Computed values

Within DFT (LDA), MnReIr8 [P4/m] (remark: doubtful: it includes the strain energy of another functional's geometry) is found to have an energy relative to the composition-weighted average of MnIr4 and ReIr4 in their I4/m forms of 2.636 meV per atom.